Q: What does mBEEF give for an YbCdSn(10-10) slab in #189 (19.4 Å film) (remark: doubtful)?
A: The near-Fermi-level density of states (DOS, window half-width ≈ 0.2 eV) is 0.289 states/eV per atom.

Q: What does DFT-PBEsol give for the (110) surface of Ca3Mg4La in P4/mmm (8.3 Å film) (remark: doubtful)?
A: The near-Fermi-level density of states (DOS, window half-width ≈ 0.2 eV) is 1.180 states/eV per atom.

Q: What does DFT-HSE06 give for WPt2 in #71?
A: The near-Fermi-level density of states (DOS, window half-width ≈ 0.2 eV) is 0.443 states/eV per atom and the average band velocity magnitude at E_F is 6.761 10⁵ m/s.

Q: What does DFT-r2SCAN give for an AgCrTe2(10-10) slab in #166 (5.7 Å film)?
A: The near-Fermi-level density of states (DOS, window half-width ≈ 0.2 eV) is 0.380 states/eV per atom, the spin polarisation in the vicinity of the Fermi level is 40.69 % and the highest spin moment of any atom is 3.864 μ_B.

Q: What does DFT-PBEsol give for a MoRu4Co(11-20) slab in #187 (8.1 Å film)?
A: The near-Fermi-level density of states (DOS, window half-width ≈ 0.2 eV) is 1.290 states/eV per atom, the spin polarisation in the vicinity of the Fermi level is -6.80 % and the highest spin moment of any atom is 1.668 μ_B.

Q: What does DFT-HSE06 give for a MnP-type vanadium monosulfide(010) slab (7.9 Å film)?
A: The near-Fermi-level density of states (DOS, window half-width ≈ 0.2 eV) is 0.569 states/eV per atom.

Task: estimate the rMS-RPBEl result for the (110) surface of TaPd2Cu in P4/mmm (10.0 Å film).
Answer: near-Fermi-level density of states (DOS, window half-width ≈ 0.2 eV) 0.624 states/eV per atom

Q: What does DFT-PBEsol give for a Ca8RhAg2(110) slab in #12 (10.0 Å film)?
A: The near-Fermi-level density of states (DOS, window half-width ≈ 0.2 eV) is 0.818 states/eV per atom.

Q: What does TASK give for a FePdSb4(010) slab in #14 (12.7 Å film)?
A: The near-Fermi-level density of states (DOS, window half-width ≈ 0.2 eV) is 0.341 states/eV per atom.

Q: What does DFT-r2SCAN give for a V4Fe5Ga(101) slab in #123 (8.4 Å film) (remark: doubtful)?
A: The near-Fermi-level density of states (DOS, window half-width ≈ 0.2 eV) is 0.777 states/eV per atom, the spin polarisation in the vicinity of the Fermi level is -16.04 % and the highest spin moment of any atom is 2.952 μ_B.

Q: What does rev-vdW-DF2 give for an isolated sheet of SbSe2 in #164 (2 layers)?
A: The near-Fermi-level density of states (DOS, window half-width ≈ 0.2 eV) is 0.557 states/eV per atom.

Task: estimate the DFT-HSE06 result for La2IrPd in #225.
Answer: near-Fermi-level density of states (DOS, window half-width ≈ 0.2 eV) 0.524 states/eV per atom and average band velocity magnitude at E_F 6.449 10⁵ m/s

Q: What does mBEEF give for a Cr2CoC(010) slab in #62 (9.7 Å film) (remark: doubtful)?
A: The near-Fermi-level density of states (DOS, window half-width ≈ 0.2 eV) is 0.698 states/eV per atom, the spin polarisation in the vicinity of the Fermi level is 58.05 % and the highest spin moment of any atom is 2.920 μ_B.

Q: What does r2SCAN+D3(BJ) give for an isolated sheet of Hf2Ta2S3Se5 in #6 (2 layers)?
A: The near-Fermi-level density of states (DOS, window half-width ≈ 0.2 eV) is 0.363 states/eV per atom.

Task: estimate the DFT-PBEsol result for TaReSi in #189.
Answer: near-Fermi-level density of states (DOS, window half-width ≈ 0.2 eV) 0.654 states/eV per atom

Task: estimate the DFT-PBEsol result for a thin film exposing the (110) face of MgYAuCu (about 7 Å thick, with Li for the outermost Au) (remark: doubtful).
Answer: near-Fermi-level density of states (DOS, window half-width ≈ 0.2 eV) 0.717 states/eV per atom

Q: What does N12 give for the (11-20) surface of Sc3HfC2Sb2 in P3m1 (8.4 Å film)?
A: The near-Fermi-level density of states (DOS, window half-width ≈ 0.2 eV) is 0.483 states/eV per atom.

Q: What does HSEsol give for a PdNi3GeSi(11-20) slab in #156 (4.0 Å film)?
A: The near-Fermi-level density of states (DOS, window half-width ≈ 0.2 eV) is 0.657 states/eV per atom.

Task: estimate the HLE17 result for a thin film exposing the (0001) face of Pt2Au (about 14 Å thick ({111} on the underlying cubic axes), with Ir for the outermost Pt).
Answer: near-Fermi-level density of states (DOS, window half-width ≈ 0.2 eV) 1.614 states/eV per atom

Task: estimate the DFT-PBEsol result for a thin film exposing the (100) face of Hf4Fe (about 12 Å thick).
Answer: near-Fermi-level density of states (DOS, window half-width ≈ 0.2 eV) 1.062 states/eV per atom, highest spin moment of any atom 0.000 μ_B and spin polarisation in the vicinity of the Fermi level 2.65 %

Task: estimate the BEEF-vdW result for a Fe3As(0001) slab in #194 (4.2 Å film).
Answer: near-Fermi-level density of states (DOS, window half-width ≈ 0.2 eV) 1.229 states/eV per atom, spin polarisation in the vicinity of the Fermi level -35.78 % and highest spin moment of any atom 2.535 μ_B

Task: estimate the DFT-PBEsol result for a Ti3TaMo8(001) slab in #71 (14.3 Å film).
Answer: near-Fermi-level density of states (DOS, window half-width ≈ 0.2 eV) 0.983 states/eV per atom

Q: What does HSE12 give for a Nb4Mo(110) slab in #87 (20.6 Å film)?
A: The near-Fermi-level density of states (DOS, window half-width ≈ 0.2 eV) is 0.808 states/eV per atom.

Task: estimate the DFT-PBEsol result for a U2Ni2Sn(100) slab in #127 (13.3 Å film).
Answer: near-Fermi-level density of states (DOS, window half-width ≈ 0.2 eV) 1.819 states/eV per atom, spin polarisation in the vicinity of the Fermi level 47.02 % and highest spin moment of any atom 1.172 μ_B